formula  case  theory  remark  result
La–Ga co-doped polar o-phase ZrO2 (Pca2_1) with La on 3.12% and Ga on 3.12% of cation sites, compensated by vacancies on 1.56% of O sites  zero stress, one Zr30LaGaO63 special quasirandom structure (SQS)  HSE06  -  mean static k value at fixed strain 25.3; ε_a at fixed strain (static, long axis) 22.2; κ along b (static, fixed strain) 26.1; polar-axis (c) static dielectric constant, strain-clamped 27.5
Be/O co-substituted wurtzite AlN (8.33% of cation sites Be, 8.33% of anion sites O)  zero stress, one Al44Be4N44O4 special quasirandom structure (SQS)  r²SCAN+rVV10  -  mass density 3.231 g/cc; effective polar phonon frequency perpendicular to c 657 cm^-1; effective polar phonon frequency for E ∥ c 614 cm^-1
bond scission of adsorbed CH3NH2 that gives CH3* and NH2* on the Al-terminated (100) surface of RuAl  -  optB88-vdW//rev-vdW-DF2  the same calculation in rev-vdW-DF2 missed its lab check; the program warned about an electronic state  activation barrier relative to the adsorbed reactant 1.73 eV
polar orthorhombic (Pca21) HfO2 with Si on 3.12% of the cation sites  stress-free, one quasi-random Hf31SiO64 cell, uniform polarization reversal through the tetragonal structure  HSE06 on r²SCAN+rVV10 geometries  not checked against measurements  switching barrier E_b 32.4 meV per formula unit